At the r²SCAN level, Na2MnGe2S6 in Cc, no. 9 shows a maximum spin moment within an atomic sphere of 4.18 Bohr magnetons and an energy of the lowest competing magnetic order relative to the lowest altermagnetic order of -5.7 meV per magnetic atom.